r2SCAN+rVV10 gives the ligand transfer F* + SiI(CH3)3 → I* + SiF(CH3)3, which hands I to the added Al atom (originally bonded to 5 F) on α-AlF3(01-12) with one added AlF3 unit (1.92 nm² cell) (remark: this method missed its lab check on barriers; a higher saddle may lie on the way; a lower path may exist; the barrier may be largely the molecule's release from another site; the product has a lower form) an overall barrier height with desorption, max(Ej − Ei) for state j after state i of 1.89 eV. GGA-PBEsol predicts that the band of the bend of OH bonded to three Hf (the higher in wavenumber of 2 such; one mode per cell) at the reacting site after the step O-H* + O-MoO2Cl* → (O)2MoO2* + HCl (earlier: MoO2Cl2 binds at O-H and loses Cl as HCl) on hydroxylated monoclinic HfO2(-111), with 2.3 terminal OH and 2.3 bridging OH per nm² (1.3 nm² cell) (remark: such values missed their lab check in r2SCAN+rVV10; other bonds also changed, which the equation doesn't show; the product may have lower forms) has a harmonic wavenumber of 882 1/cm. r2SCAN+rVV10 gives an isolated ZnO(0001) slab of 6 cation planes built from the P6_3mc wurtzite phase (2×2 surface unit cell (36 Å²) with 4 each of NH₂⁻ and H⁺ adsorbed on the positive and negative sides, respectively) (remark: not checked against measurements) an average Bader charge per cation in cation layer 1 from the P+ surface of 1.18 e, an average Bader charge per cation in cation layer 2 from the P+ surface of 1.25 e, an average Bader charge per cation in cation layer 3 from the P+ surface of 1.27 e, an average Bader charge per cation in cation layer 4 from the P+ surface of 1.27 e, an average Bader charge per cation in cation layer 5 from the P+ surface of 1.27 e and an average Bader charge per cation in cation layer 6 from the P+ surface of 0.97 e. r²SCAN predicts that Hf solute at the Σ5(210)[001] STGB in fcc Cu (solute swapped for a Cu atom 1.7 Å from the plane of the boundary, one per 0.86 nm² of boundary area) (remark: this method missed its lab check) has an E_seg vs. substitutional solute in bulk Cu (E_seg < 0: segregation favored) of -0.93 eV. r2SCAN+rVV10 gives the etch step (*Ge)Si(OH)3 + H2O(g) → *GeH + Si(OH)4(g) (H2O breaking the last Si-Ge back bond) on Ge(111) with a monolayer of H (one on each outermost Ge atom) (1.25 nm² surface cell) (remark: this method missed its lab check on barriers) an energy barrier from the adsorbed reactants to the transition state of 1.15 eV, a transition-state energy minus the sum of the isolated reactant energies of 0.63 eV and a reverse activation energy relative to the adsorbed products of 1.55 eV. RPBE gives a 3-atom Nb cluster on Ru(0001), with a full layer of H in fcc hollows (lowest form found, unreacted with the surface) (remark: the same calculation in r2SCAN+rVV10 missed its lab check; rests on an intact structure that is metastable against reacting with the surface) an island binding energy per atom with respect to well-separated adatoms (> 0 if bound) of 0.06 eV, an adatom detachment energy (one atom, final state an isolated adatom) of 0.55 eV, a formation energy per atom with respect to bulk metal of 1.57 eV and an Eb/n relative to isolated gas-phase atoms (positive = bound) of 4.82 eV. PBEsol ΔSCF on r2SCAN+rVV10 geometries gives a C atom (in C7H6O; bonded to H and 2 C; one of 5 alike) of reacted benzaldehyde (turned into C8H9O (with CH3 from the slab, on Si)) on a-SiO₂ with 2.1 OSiMe3/nm² and 2.1 OH/nm² (coverage 0.69 × 10¹⁴ cm⁻²) (remark: not checked against measurements; one small patch, and a learned potential made the glass; the surface is metastable, as it has a lower form; other products may be lower) a core-level C 1s binding-energy shift (relative to C bonded to H and 2 C in gaseous benzaldehyde, a mean over 5 such atoms) of -1.52 eV. PBEsol on rescaled r2SCAN geometries predicts that a free-standing 0.57 nm thick (001) film of TaP (I41md) (4 atomic layers, unlike faces with the top one Ta-terminated, with 9 Cl atoms/nm² adsorbed in an ordered layer on the top face, 300 K, current along the less conductive in-plane <100> axis) (remark: not checked against measurements) has a width-normalized ballistic conductance of 3.01 G₀/nm, a ballistic conductance per unit cross-sectional area of 0.412 ×10¹⁵ S/m², a ballistic G/A as a fraction of the bulk value of 8.09 and an electrical conductivity normalized to the bulk value for the same constant relaxation time of 4.42.